First-principles data

crystal, symmetry, method, result
NbV2Sn intermetallic, P4/mmm, r²SCAN, Sn 5p electron count per atom (filled states) 3.0; occupied Sn 5p band center relative to the Fermi level -3.56 eV
Hf6Zn5Ga, Immm, r²SCAN, ρλ along the worst axis 22.1 ×10⁻¹⁶ Ω m²
RhSi4As4, P1, r²SCAN, real part of the dielectric function at 633 nm 13; imaginary part of the relative permittivity at 633 nm 3.9
orthorhombic Ca3AsN, -, r²SCAN + SOC, band gap Eg including spin-orbit coupling (r2SCAN) 1.24 eV